Within LAK ΔSCF on r2SCAN geometries, an O atom (of a hydroxyl; neighbours Ga at 1.89 Å (which has 4 O), Zn at 2.02 Å (4 O); H at 0.973 Å; 0.97 Å from the defect) at interstitial H (charge +1; as a hydroxyl; nearest metals Ga at 2.4 Å, Zn at 2.5 Å, Ga at 2.7 Å, Ga at 3.4 Å and Zn at 3.5 Å) in amorphous InGaZnO4 of low density (5.24 g/cm³) (remark: a learned potential made the glass; without the cell's charged background, about 0.2 eV higher per unit of positive charge) is found to have an O 1s chemical shift in binding energy, referenced to the average of all O sites in the defect-free film of 1.46 eV. Within r2SCAN meta-GGA, Si incorporated on the Ga sublattice in monoclinic gallium oxide (charge +1, at a 4-fold site of Ga, Cs symmetry, atom: the defect's Si, with 4 O as neighbours) is found to have a highest local vibrational mode (LVM) frequency with only this atom allowed to move of 652 cm⁻¹, an Einstein wavenumber along the intermediate principal axis (all other atoms fixed) of 639 cm⁻¹ and a single-atom vibrational frequency in the softest direction with all other atoms frozen of 600 cm⁻¹. OH⁻ formation via the gas-phase ion-pair process Mg(OH) + e → OH⁻ + Mg⁺ + e was studied in r2SCAN-D4//ωB97X-D3(BJ) (remark: not checked against measurements), where its thermochemical onset at 0 K equals 9.00 eV. Within scalar-relativistic Hartree-Fock, a single gas-phase pair of neutral H and Pb atoms (most stable electronic state found, E = 0 for the dissociated atoms) (remark: not checked against measurements; lacks spin-orbit coupling, which matters here) is found to have an interatomic potential energy U(r) at r = 0.45 Å of 200.1 eV, an interatomic potential energy U(r) at r = 0.5 Å of 147.6 eV, an interatomic potential energy U(r) at r = 0.6 Å of 84.23 eV, an interatomic potential energy U(r) at r = 0.7 Å of 50.59 eV, an interatomic potential energy U(r) at r = 0.8 Å of 31.42 eV and an interatomic potential energy U(r) at r = 0.9 Å of 19.80 eV. The band of the scissor of GeH2 bonded to two Si (one mode per cell) at the reacting site before the step H* + H* → H2(g) (with one atom from each of two neighbouring top atoms that aren't dimerised (SiH-H and GeH-H); each site atom also has an outer H) on H-terminated Si(001)-(2×1) (2.4 nm² per periodic cell) was studied in DFT (PBEsol) (remark: not checked against measurements), where its I_IR per cell (E ⊥ surface) equals 5.4 km/mol. Within r2SCAN-D4//ωB97X-D3(BJ), the gas-phase dissociative ionization e⁻ + CrCl → Cr⁺ + Cl + 2 e⁻ (remark: not checked against measurements) is found to have a thermochemical onset at 0 K of 11.21 eV. Within PBEsol ΔSCF on r2SCAN geometries, a Zr atom (bonded to 7 O at 2.12 to 2.38 Å; 3.3 Å into the monoclinic ZrO2(010) from the electrode's outer plane) in a stack of TiN(001)/monoclinic ZrO2(010)/TiN(001) capacitor with excess oxygen (5.5 atoms/nm²) (remark: atoms' shifts narrowly missed their lab check; one small model of the interface; a final state screened by an electron from the metal, up to 1 eV under the poorly screened one; the oxide's binding energies are probably too high) is found to have a Zr 3d core-level shift relative to the free ZrF4 molecule (solid BE from E_F, molecular BE from E_vac) of -8.91 eV. Within r2SCAN+rVV10 on rescaled PBEsol geometries, copper as a solute on the (0001) face of ruthenium (Ru) (P6_3/mmc) (unreconstructed vicinal (01-19) surface, close-packed A-type step (square microfacet), alternating A and B steps, average terrace width 10.5 Å, one Cu per 8.1 Å of step length, relative to Cu substituting for a surface-layer Ru atom at the terrace center) (remark: not checked against measurements) is found to have a substitutional site energy at a step-edge Ru position of -0.37 eV, a relative energy of the solute on a first-layer Ru lattice site at the base of the step of 0.32 eV, a site energy of the solute adsorbed at the step, with a bulk reservoir for the extra ruthenium atom of -0.23 eV and a site energy as a terrace adatom (extra Ru atom referenced to the bulk) of 0.65 eV. a single gas-phase pair of neutral Zn and Ba atoms (most stable electronic state found, E = 0 for the dissociated atoms) was studied in scalar-relativistic CCSD(T) (remark: not checked against measurements), where its interatomic potential energy U(r) at r = 0.45 Å equals 3288.2 eV, its interatomic potential energy U(r) at r = 0.5 Å equals 2363.3 eV, its interatomic potential energy U(r) at r = 0.6 Å equals 1319.8 eV, its interatomic potential energy U(r) at r = 0.7 Å equals 780.8 eV, its interatomic potential energy U(r) at r = 0.8 Å equals 469.6 eV and its interatomic potential energy U(r) at r = 0.9 Å equals 284.8 eV. The reaction NH2* → NH* + H* (decomposition of an adsorbed fragment; the group's H moves to a surface N atom that is three or more bonds from its site, and its N atom bonds to a surface Al atom that is two bonds from its site) at two bonded surface atoms (Al-NH2 and N-H) on otherwise clean AlN(11-20) (A_cell = 1.07 nm²) was studied in rev-vdW-DF2//r2SCAN+rVV10 (remark: r2SCAN+rVV10 missed its lab check on barriers), where its barrier height ΔE‡ equals 1.67 eV and its reverse barrier equals 0.16 eV. Within CCSD(T)//ωB97X-D3(BJ), the electron-induced dipolar dissociation of gaseous TaF(NH2) into F⁻ and Ta(NH2)⁺ (remark: not checked against measurements; a ground state's spin is unsure) is found to have a thermochemical onset at 0 K of 10.18 eV. Within r2SCAN meta-GGA, Pca2₁ HfO2 with 6.25% Y on cation sites, compensated by vacancies on 1.56% of O sites (film orientation (111), biaxial strain +2%, alloy model: one Hf30Y2O63 SQS, domain state: single, tensor axes: 1 = long axis, 3 = P direction from the fluorite reference) (remark: not checked against measurements) is found to have a piezoelectric coefficient e33 of -1.51 C/m², a piezoelectric coefficient e31 of -3.09 C/m², a piezoelectric coefficient e32 of -1.91 C/m², a piezoelectric coefficient e15 of -0.53 C/m² and a piezoelectric coefficient e24 of 0.58 C/m².